Calculations on a surface Al atom (bonded to 3 N, and to Cl of the adsorbate; 0.1 Å above the adsorbate-free surface's top heavy atom) beside reacted MoO2Cl2 (split into ClMoO2 (on Al and N) and Cl (on Al)) on bare AlN(10-10) (coverage 1.08 per nm²) with r2SCAN on r2SCAN+rVV10 geometries (remark: other products may be lower) yield a ground-state Bader charge of Al of 2.40 e and a Bader charge on Al in the core-hole state, including the charge of the hole of 2.66 e. Calculations on a surface Al atom (bonded to 5 O; 1.5 Å below the adsorbate-free surface's top heavy atom) beside reacted BCl3 (split into BCl2 (on Al and O) and Cl (on Al)) on Al$_2$O$_3$(0001) (α phase, clean surface) (coverage 0.73 per nm²) with r2SCAN on r2SCAN+rVV10 geometries (remark: other products may be lower) yield a ground-state Bader charge of Al of 2.50 e and a Bader charge on Al in the core-hole state, including the charge of the hole of 2.95 e. Calculations on a surface Al atom (bonded to 6 Ru and 2 Al, and to O of the adsorbate; 0.1 Å above the adsorbate-free surface's top heavy atom) beside intact adsorbed acetic acid on clean (110) surface of RuAl (coverage 1.00 per nm²) with r2SCAN on r2SCAN+rVV10 geometries yield a ground-state Bader charge of Al of 1.94 e and a Bader charge on Al in the core-hole state, including the charge of the hole of 0.74 e. Calculations on a surface Al atom (bonded to 6 Ni and 2 Al, and to 2 O of the adsorbate; 0.3 Å above the adsorbate-free surface's top heavy atom) beside reacted O3 (split into 3 × O (on Al and Ni)) on clean (110) surface of NiAl (coverage 1.08 per nm²) with r2SCAN on r2SCAN+rVV10 geometries (remark: other products may be lower) yield a ground-state Bader charge of Al of 2.08 e and a Bader charge on Al in the core-hole state, including the charge of the hole of 1.52 e. Calculations on an extra Al atom in amorphous silicon oxycarbide with 9% C and no H (charge 0, mean over cells) with r2SCAN (remark: the glass is a bond-switching model) yield a Bader atomic charge of Al at the migration starting point of 2.07 e, a total magnetization at the starting point of the migration path of 1 Bohr magnetons, a minimum Al–neighbour separation at the beginning of the migration path of 1.71 Å and a network deformation energy of the glass in the initial configuration of the diffusion hop of 8.55 eV. Calculations on Al migration by the vacancy mechanism in NbC (Fm-3m) (on Nb's site, paired with a vacancy of Nb) with r2SCAN yield a Bader charge on Al at the saddle point of 2.42 e, a magnetic moment of Al at the transition state of 0.0 Bohr magnetons, a saddle-point relaxation volume of 2.4 Å³, a minimum Al-C distance at the transition state of 2.01 Å and a minimum Al-Nb distance at the transition state of 2.60 Å. Calculations on an added Al atom (bonded to 3 O at 1.93 to 2.14 Å and 3 N at 2.00 to 2.04 Å; in the electrode's outer plane that the polarization points towards) at Al on Ti's site (in the electrode's outer plane that the polarization points towards) in a stack of o-Hf$_{0.5}$Zr$_{0.5}$O$_2$ layer with TiN(111) contacts on both sides and a surplus of 5.6 O atoms per nm² with r2SCAN (remark: one small model of the interface; the oxide has a head-to-head domain wall) yield a ground-state Bader charge of Al of 2.56 e. Calculations on the Al-N pair (Al$_{\mathrm{Ge}}$–N$_{\mathrm{Ge}}$) in Ge (at the measured lattice, charge 0, atom: Al with 1 N at 2.01 Å and 3 Ge at 2.51 to 2.52 Å, part of the defect) with r2SCAN yield a ground-state Bader charge of Al of 1.94 e. With r2SCAN on r2SCAN+rVV10 geometries, we obtain for an Al atom (in AlCl; bonded to Cl, and to 4 Mo of the surface) of reacted AlCl3 (split into AlCl (on Mo) and 2 × Cl (on Mo)) on clean Mo(110) (coverage 0.89 per nm²) (remark: other products may be lower) a ground-state Bader charge of Al of 1.29 e, a Bader charge on Al in the core-hole state, including the charge of the hole of 0.33 e and a number of electrons gained by the adsorbate on core-hole formation from Bader analysis, which overestimates the charge transfer of 1.83. With r2SCAN, we obtain for an extra Al atom in amorphous SiO2 (charge +3, mean over cells' lowest sites) (remark: a learned potential made the glass) a q$_{Bader}$(Al) of 2.60 e and a total spin moment M$_{tot}$ of 0 Bohr magnetons. With r2SCAN on r2SCAN+rVV10 geometries, we obtain for a surface Al atom (bonded to 6 Al, and to Cl of the adsorbate; 0.3 Å above the adsorbate-free surface's top heavy atom) beside the adsorbed product of the step HfCl4 → HfCl3* + Cl* on clean Al(111) (coverage 0.91 per nm²) (remark: the product may have lower forms) a ground-state Bader charge of Al of 0.84 e and a Bader charge on Al in the core-hole state, including the charge of the hole of -0.38 e. With r2SCAN on r2SCAN+rVV10 geometries, we obtain for an Al atom (bonded to 2 C and Cl, and to O of the surface) of intact adsorbed AlMe2Cl on CH$_3$-capped (101) facet of SiO$_2$ in the α-cristobalite phase with 4.9 Si–CH$_3$ bonds per nm² (coverage 0.61 per nm²) a ground-state Bader charge of Al of 2.32 e, a Bader charge on Al in the core-hole state, including the charge of the hole of 2.41 e and a number of electrons gained by the adsorbate on core-hole formation from Bader analysis, which overestimates the charge transfer of 0.16. With r2SCAN, we obtain for an added Al atom in a-Ru$_{72}$B$_{28}$ (relaxed from the largest voids, mean over sites) (remark: a learned potential made the glass) an electrons lost by Al at the lowest-barrier hop's transition state (Bader analysis) of 2.16 e, an atoms-in-molecules (AIM) volume of Al at the saddle of the easiest diffusion jump of 4.5 Å³, an Al magnetic moment at the saddle point of the easiest hop of 0.0 Bohr magnetons and a NN distance of Al (saddle point, lowest-barrier hop) of 2.26 Å. Calculations on Al on Zn's site at the intrinsic stacking fault on (111) in ZnSe (F-43m) (charge +1) with r2SCAN yield a Bader charge on Al at the site closest to the fault plane of 2.25 e, a d$_{min}$(Al–X) at the site nearest the fault plane, X = any neighboring atom of 2.417 Å, a net atomic charge of Al from Bader analysis, far from the fault of 2.24 e and a shortest interatomic distance to Al at a site far from the fault of 2.415 Å. With r2SCAN, we obtain for an Al atom (bonded to 3 O at 1.76 to 2.05 Å and 2 W at 2.62 to 3.13 Å; 2.3 Å into the amorphous Al2O3 from the electrode's outer plane) in a stack of a-Al$_2$O$_3$ with W(110) top and bottom electrodes (remark: one small model of the interface; the stack has a lower, rebuilt form) a ground-state Bader charge of Al of 2.32 e and a number of extra electrons on the core-ionised atom in bands within approximately 1 eV of the Fermi level of 0.05. Calculations on Al migration by the interstitial mechanism in Ti2CN (I41/amd) (an ordered alloy) with r2SCAN yield an aluminum Bader net charge in the minimum-energy state of 2.37 e, a magnetic moment of Al in the lowest-energy state of 0.0 Bohr magnetons, a ground-state relaxation volume of 19.5 Å³, a shortest Al-N distance in the lowest-energy state of 1.82 Å, a shortest Al-C distance in the lowest-energy state of 1.89 Å and a shortest Al-Ti distance in the lowest-energy state of 2.24 Å. Calculations on Al on Ti's site in amorphous TiB2 (mean over sites) with r2SCAN (remark: a learned potential made the glass) yield a q$_{Bader}$(Al) of 2.12 e, a V$_{Bader}$(Al) of 5.5 Å³, an atomic magnetic moment of Al of 0.0 Bohr magnetons and a shortest Al–X distance (X = any atom) of 2.24 Å. Calculations on vacancy-assisted Al migration in RuTi (No. 221) (on Ru's site, paired with a vacancy of Ru) with r2SCAN (remark: a structure wasn't relaxed in its final electronic state) yield a Bader charge on Al at the saddle point of -0.10 e, a magnetic moment of Al at the transition state of 0.0 Bohr magnetons, a saddle-point relaxation volume of 4.0 Å³, a minimum Al-Ti distance at the transition state of 2.68 Å and a minimum Al-Ru distance at the transition state of 2.97 Å. Calculations on one extra Al atom in 7% F fluorosilicate glass (SiOF) (charge +1, mean over cells) with r2SCAN (remark: the glass is a bond-switching model) yield a Bader atomic charge of Al at the migration starting point of 2.54 e, a total magnetization at the starting point of the migration path of 0 Bohr magnetons, a minimum Al–neighbour separation at the beginning of the migration path of 1.67 Å and a network deformation energy of the glass in the initial configuration of the diffusion hop of 9.84 eV.